Calculated properties

With r²SCAN, we obtain for TaZr on amorphous SiO2 (remark: a learned potential made the glass; the effective work function missed its lab check) an unrelaxed work of adhesion of 2.447 J m⁻². Calculations on CoW on amorphous SiO2 with r²SCAN (remark: a learned potential made the glass) yield an unrelaxed work of adhesion of 1.361 J m⁻². With r2SCAN+rVV10, we obtain for IrTe2/single-layer antimonene a rigid work of separation of 0.416 J m⁻². Calculations on TiW on amorphous SiO2 with r²SCAN (remark: a learned potential made the glass) yield an unrelaxed work of adhesion of 2.929 J m⁻². Calculations on Mo3Lu on amorphous SiO2 with r²SCAN (remark: a learned potential made the glass; the effective work function missed its lab check) yield an unrelaxed work of adhesion of 2.114 J m⁻². With r²SCAN, we obtain for LuW on amorphous SiO2 (remark: a learned potential made the glass; the effective work function missed its lab check) an unrelaxed work of adhesion of 2.612 J m⁻². With r²SCAN, we obtain for Ti3Mo on amorphous SiO2 (remark: a learned potential made the glass) an unrelaxed work of adhesion of 2.624 J m⁻². Calculations on Mo3Re on amorphous SiO2 with r²SCAN (remark: a learned potential made the glass) yield an unrelaxed work of adhesion of 1.928 J m⁻². With r²SCAN, we obtain for Hf3Al on amorphous SiO2 (remark: a learned potential made the glass; the effective work function missed its lab check) an unrelaxed work of adhesion of 2.510 J m⁻². Calculations on Nb3W on amorphous SiO2 with r²SCAN (remark: a learned potential made the glass) yield an unrelaxed work of adhesion of 2.238 J m⁻². Calculations on Ti3Ca on amorphous SiO2 with r²SCAN (remark: a learned potential made the glass; the effective work function missed its lab check) yield an unrelaxed work of adhesion of 2.371 J m⁻². Calculations on Zr3Ta on amorphous SiO2 with r²SCAN (remark: a learned potential made the glass; the effective work function missed its lab check) yield an unrelaxed work of adhesion of 2.461 J m⁻². Calculations on W on amorphous SiO2 with r²SCAN (remark: a learned potential made the glass) yield an unrelaxed work of adhesion of 1.675 J m⁻². Calculations on CrTi on amorphous SiO2 with r²SCAN (remark: a learned potential made the glass) yield an unrelaxed work of adhesion of 2.680 J m⁻². Calculations on MoY on amorphous SiO2 with r²SCAN (remark: a learned potential made the glass; the effective work function missed its lab check) yield an unrelaxed work of adhesion of 2.523 J m⁻². With r²SCAN, we obtain for Ga3Ba on amorphous SiO2 (remark: a learned potential made the glass; the effective work function missed its lab check) an unrelaxed work of adhesion of 1.127 J m⁻². Calculations on Sc3Ru on amorphous SiO2 with r²SCAN (remark: a learned potential made the glass; the effective work function missed its lab check) yield an unrelaxed work of adhesion of 3.282 J m⁻². Calculations on Fe3W on amorphous SiO2 with r²SCAN (remark: a learned potential made the glass) yield an unrelaxed work of adhesion of 1.544 J m⁻². Calculations on BaPt on amorphous SiO2 with r²SCAN (remark: a learned potential made the glass) yield an unrelaxed work of adhesion of 1.349 J m⁻².